With r²SCAN+rVV10, we obtain for the etch step (*N)SiF3 + COF2(g) → *N(COF) + SiF4(g) (COF2 breaking the last Si-N back bond; once the site has reacted with 2 HF; the site also has a dative bond) on β-Si3N4(0001) surface with 6.0 NH2 groups and 6.0 NH groups per nm² (1.50 nm² slab model) (remark: other bonds change too; the reference surface relaxed to a lower form) a length of the new nitrogen–carbon bond in the reaction product of 1.34 Å.